Q: What does r²SCAN give for Y$_{8}$O$_{10}$(O$_{2}$)F$_{2}$ [#12]?
A: The total magnetic moment per atom is 0.00 μB/atom.

Task: estimate the r²SCAN result for intermetallic Mg$_{30}$Pt$_{17}$Zn$_{2}$ [#115].
Answer: total magnetic moment per atom 0.00 μB/atom

Q: What does r²SCAN give for intermetallic PdCuAu$_{3}$ [#8]?
A: The total magnetic moment per atom is 0.00 μB/atom.

Q: What does r2SCAN+rVV10 give for half-Heusler TaIrSn?
A: The total magnetic moment per atom is 0.00 μB/atom.

Q: What does r²SCAN give for YNb$_{3}$O$_{6}$ (yttrium niobium oxide) [#148]?
A: The total magnetic moment per atom is 0.00 μB/atom.

Task: estimate the r2SCAN+rVV10 result for Ba$_{2}$SrTeO$_{6}$ [#87].
Answer: total magnetic moment per atom 0.00 μB/atom

Q: What does r²SCAN give for RbBa$_{2}$Hf$_{2}$TaO$_{9}$ [#63]?
A: The total magnetic moment per atom is 0.00 μB/atom.

Task: estimate the r2SCANh result for PdPtHf$_{15}$Ti$_{7}$O$_{48}$ [#35].
Answer: total magnetic moment per atom 0.00 μB/atom